HISS run on MgScZrIr (space group F-43m), (110) surface, 18.8 Å film (remark: doubtful: the cells may differ in a second way, such as a distortion that only some of them made, so their differences needn't come from the stated change) finished: work function = 3.0 eV
r²SCAN run on PbCl2-type CaF2, substitutional lead impurity at the calcium site, sublattice concentration 1/8 finished: lattice constant a = 5.997 Å, lattice constant b = 3.614 Å, lattice constant c = 7.079 Å, mean distance from the doped site to its 7 nearest neighbours = 2.489 Å, change in volume per atom = 3.625 %
HSE run on Ti2NbZn (space group I4/mmm), neutral Ti vacancy, 36-atom cell, from the pure elements (remark: doubtful: it includes the strain energy of another functional's geometry) finished: formation energy = 1.9 eV
GGA-PBEsol run on BeMg2TeSeS (space group Cm) (remark: doubtful) finished: hole mass (harmonic mean over directions) = 0.529 m_e
HSE run on La2Pt4InSi3 (space group C222), substitutional germanium impurity at the silicon site (4-fold site), sublattice concentration 1/9 (remark: doubtful: it includes the strain energy of another functional's geometry) finished: substitution energy = -0.1 eV
r²SCAN run on LaGaSe2 (space group C2) finished: calculated widest gap near the Fermi level = 0.410 eV, calculated gap between filled and empty levels = 0.410 eV
GGA-PBEsol run on SnHg3S4 (space group I-42m), (100) surface, 12.0 Å film finished: surface energy = 0.3 J/m2
GGA-PBEsol run on CuIn, (10-10) thin film, around 11 angstroms thick, outermost indium swapped out for aluminum finished: work function = 4.5 eV
rVV10 run on PdNb2S4Se2 (space group C2/m), 2D slab, 1-layer finished: density of states within about 0.2 eV of the Fermi level = 0.176 states/eV per atom
r²SCAN run on gamma′-TiCo3 (remark: doubtful) finished: lattice constant a = 3.587 Å, density = 8.086 g/cm³, mean distance to the nearest neighbour = 2.536 Å, shortest distance between two atoms = 2.536 Å [experiment: a = 3.613 Å (cubic)]
BEEF-vdW run on A15 V3Co, substitutional copper impurity at the cobalt site, sublattice concentration 1/8 finished: substitution energy = 1.0 eV
r²SCAN run on Au3Zn13 (space group Amm2), neutral zinc on the gold site (next to 1 Au and 11 Zn), 32-atom simulation cell, Au-rich chemical potentials (remark: doubtful) finished: formation energy = 0.8 eV